We ran r²SCAN on Zr2AlB in No. 166 and found that its density of states within about 0.2 eV of the Fermi level is 0.542 states/eV per atom and its mean Fermi velocity is 4.138 10⁵ m/s.

When NbWS2Se2 in Pm is calculated with r2SCAN+D3(BJ), the volume is 20.0 Å³ per atom.

When Cu2InBSe4 in No. 5 is calculated with PBEsol (remark: doubtful: it relaxed to a cell whose proportions differ from the given one's by over 8%), the median energy of the optical transitions is 3.636 eV.

When Bi2Ge3O9 in P63/m (-2.4% biaxial strain in the (11-20) plane) is calculated with TM, the computed band gap is 3.22 eV.

We ran rVV10 on WMo2SnSe8 in No. 156 and found that its volume is 22.6 Å³ per atom.

When MnGeSe4 in P2/m (spins ferromagnetic) is calculated with rev-vdW-DF2, the formation energy is -0.30 eV per atom.

When Sn2Hg2SeTe3 in C2/m is calculated with PBEsol, the density of states within about 0.2 eV of the Fermi level is 0.356 states/eV per atom.

When La3YAu4Sn4 in No. 12 is calculated with PBEsol, the formation energy is -0.85 eV per atom.